First-principles data

o-HfO2 (space group #29), yttrium-for-hafnium substitution, charge 0, spin 1/2, about C1 symmetry, nucleus: O with 3 Hf at 2.13 to 2.25 Å and 1 O at 2.34 Å, with the most spin | HSE06 (remark: a lower, rearranged state exists; the defect's images may have set the spin's place; the electron may be partly the host's own) | isotropic ¹⁷O hyperfine coupling a -53.6 MHz | axial ¹⁷O hyperfine coupling b (A∥ = a + 2b) -91.5 MHz | quadrupole coupling eQVzz/h of ¹⁷O -9.09 MHz | field-gradient asymmetry η 0.07 | net spin on the atom (in its Voronoi cell) 0.577 electrons | net s spin on the atom (in its PAW sphere) 0.011 electrons
alpha-quartz SiO2 (space group #154), hafnium-for-silicon substitution neighboring a zirconium-for-silicon substitution, charge +1, spin 1/2, about C1 symmetry, nucleus: O with 1 Si at 1.62 Å and 1 Zr at 1.93 Å, 2.48 Å from the atom with the most spin | HSE06 | isotropic ¹⁷O hyperfine coupling a -18.9 MHz | axial ¹⁷O hyperfine coupling b (A∥ = a + 2b) -11.4 MHz | quadrupole coupling eQVzz/h of ¹⁷O -2.63 MHz | field-gradient asymmetry η 0.10 | net spin on the atom (in its Voronoi cell) 0.063 electrons | net s spin on the atom (in its PAW sphere) 0.003 electrons
monoclinic ZrO2 (space group #14), ruthenium-for-zirconium substitution, charge +2, spin 1, about C1 symmetry, nucleus: O with 1 Ru at 1.99 Å and 2 Zr at 2.12 to 2.13 Å, 1.99 Å from the atom with the most spin | r2SCAN on HSE06 geometries (remark: the ground state is unsure; in a test radical the isotropic part was over 25% off the all-electron value) | isotropic ¹⁷O hyperfine coupling a -5.90 MHz | axial ¹⁷O hyperfine coupling b (A∥ = a + 2b) -4.04 MHz
rutile GeO2 (space group P42/mnm), F on O's site next to a vacancy of O, charge 0, spin 1/2, about C2v symmetry, nucleus: O with 3 Ge at 1.85 to 1.87 Å, 1.87 Å from the atom with the most spin, mean of 2 alike | DD-PBE0 on HSE06 geometries | isotropic ¹⁷O hyperfine coupling a -56.6 MHz | axial ¹⁷O hyperfine coupling b (A∥ = a + 2b) -8.54 MHz | quadrupole coupling eQVzz/h of ¹⁷O 7.40 MHz | net spin on the atom (in its Voronoi cell) 0.052 electrons
rutile (TiO2), rhodium-for-titanium substitution, charge +1, spin 1, about Cs symmetry, nucleus: O with 1 Rh at 1.82 Å and 2 Ti at 2.15 to 2.16 Å, 1.82 Å from the atom with the most spin | r2SCAN on HSE06 geometries (remark: in a test radical the isotropic part was over 25% off the all-electron value) | isotropic ¹⁷O hyperfine coupling a -22.1 MHz | axial ¹⁷O hyperfine coupling b (A∥ = a + 2b) -16.9 MHz
HfZrO4 (space group #7), aluminum-for-zirconium substitution neighboring an interstitial hydrogen atom, polar orthorhombic phase, Hf and Zr in alternate (001) planes, charge +1, spin 1/2, about C1 symmetry, nucleus: O with 1 Al at 1.97 Å, 2 Hf at 2.16 to 2.27 Å and 1 Zr at 2.39 Å, 2.53 Å from the atom with the most spin | r2SCAN on HSE06 geometries (remark: a lower, rearranged state exists; in a test radical the isotropic part was over 25% off the all-electron value) | isotropic ¹⁷O hyperfine coupling a -4.89 MHz | axial ¹⁷O hyperfine coupling b (A∥ = a + 2b) -4.59 MHz
tetragonal SrTiO3, nickel-for-titanium substitution, charge -1, spin 1/2, about C1 symmetry, nucleus: O with 1 Ni at 1.90 Å, 1 Ti at 1.99 Å and 4 Sr at 2.65 to 2.77 Å, 1.9 Å from the atom with the most spin | DD-PBE0 on HSE06 geometries (remark: some of the distortion may be the host's own) | isotropic ¹⁷O hyperfine coupling a -10.4 MHz | axial ¹⁷O hyperfine coupling b (A∥ = a + 2b) 2.39 MHz | quadrupole coupling eQVzz/h of ¹⁷O -6.24 MHz | net spin on the atom (in its Voronoi cell) -0.022 electrons
MgO (space group #225), sodium-for-magnesium substitution neighboring a titanium-for-magnesium substitution, charge 0, spin 1/2, about Cs symmetry, nucleus: O with 1 Ti at 2.07 Å and 5 Mg at 2.12 to 2.18 Å, 2.07 Å from the atom with the most spin | HSE06 | isotropic ¹⁷O hyperfine coupling a 1.65 MHz | axial ¹⁷O hyperfine coupling b (A∥ = a + 2b) 0.37 MHz | quadrupole coupling eQVzz/h of ¹⁷O -0.43 MHz | field-gradient asymmetry η 0.65 | net spin on the atom (in its Voronoi cell) -0.001 electrons | net p spin on the atom (in its PAW sphere) -0.006 electrons
cubic Y2O3, interstitial hydrogen atom neighboring interstitial oxygen, charge 0, spin 1/2, about C1 symmetry, nucleus: O with 4 Y at 2.25 to 2.30 Å, 2.77 Å from the atom with the most spin | r2SCAN on HSE06 geometries (remark: this charge is never the stable one; in a test radical the isotropic part was over 25% off the all-electron value) | isotropic ¹⁷O hyperfine coupling a -8.98 MHz | axial ¹⁷O hyperfine coupling b (A∥ = a + 2b) -6.90 MHz
wurtzite ZnO, silver-for-zinc substitution neighboring the zinc vacancy, charge -2, spin 1/2, about Cs symmetry, nucleus: O with 3 Zn at 1.89 Å, 3.33 Å from the atom with the most spin, mean of 2 alike | PBEsol on HSE06 geometries | isotropic ¹⁷O hyperfine coupling a -7.15 MHz | axial ¹⁷O hyperfine coupling b (A∥ = a + 2b) -1.59 MHz | quadrupole coupling eQVzz/h of ¹⁷O 4.06 MHz | net spin on the atom (in its Voronoi cell) 0.011 electrons
hexagonal La2O3 (space group P-3m1), Y on La's site, charge +1, spin 1/2, about C1 symmetry, nucleus: O with 5 La at 2.77 to 2.85 Å, 1 Y at 2.92 Å and 6 O at 2.96 to 3.14 Å, with the most spin | DD-PBE0 on HSE06 geometries | isotropic ¹⁷O hyperfine coupling a -35.4 MHz | axial ¹⁷O hyperfine coupling b (A∥ = a + 2b) -120 MHz | quadrupole coupling eQVzz/h of ¹⁷O -15.4 MHz | net spin on the atom (in its Voronoi cell) 0.842 electrons
alpha-Al2O3, magnesium-for-aluminum substitution neighboring a zinc-for-aluminum substitution, charge +1, spin 3/2, about C1 symmetry, nucleus: O with 3 Al at 1.87 to 2.06 Å and 1 Mg at 2.33 Å, with the most spin | r2SCAN on HSE06 geometries (remark: in a test radical the isotropic part was over 25% off the all-electron value) | isotropic ¹⁷O hyperfine coupling a -26.1 MHz | axial ¹⁷O hyperfine coupling b (A∥ = a + 2b) -31.2 MHz
HfSiO4 (space group I41/amd), Fe on Hf's site, charge 0, spin 3, about C1 symmetry, nucleus: O with 1 Si at 1.63 Å, 1 Fe at 1.99 Å and 1 Hf at 2.23 Å, 1.99 Å from the atom with the most spin, mean of 2 alike | DD-PBE0 on HSE06 geometries (remark: the ground state is unsure) | isotropic ¹⁷O hyperfine coupling a -12.4 MHz | axial ¹⁷O hyperfine coupling b (A∥ = a + 2b) -1.83 MHz | net spin on the atom (in its Voronoi cell) 0.088 electrons
β-Ga2O3 (space group #12), silver-for-gallium substitution, charge +1, spin 1/2, on the Ga site with 6 O at a mean 2.00 Å, about C1 symmetry, nucleus: O with 2 Ga at 1.85 to 1.95 Å and 1 Ag at 2.15 Å, with the most spin | HSE06 | isotropic ¹⁷O hyperfine coupling a -66.3 MHz | axial ¹⁷O hyperfine coupling b (A∥ = a + 2b) -57.1 MHz | quadrupole coupling eQVzz/h of ¹⁷O 7.01 MHz | field-gradient asymmetry η 0.69 | net spin on the atom (in its Voronoi cell) 0.348 electrons | net s spin on the atom (in its PAW sphere) 0.010 electrons
cubic In2O3, technetium-for-indium substitution, charge +3, spin 1/2, on the In site with 6 O at a mean 2.19 Å, about C2 symmetry, nucleus: O with 4 In at 2.12 to 2.24 Å, 4.2 Å from the atom with the most spin, mean of 2 alike | DD-PBE0 on HSE06 geometries | isotropic ¹⁷O hyperfine coupling a -3.27 MHz | axial ¹⁷O hyperfine coupling b (A∥ = a + 2b) -1.38 MHz | quadrupole coupling eQVzz/h of ¹⁷O -1.27 MHz | net spin on the atom (in its Voronoi cell) 0.007 electrons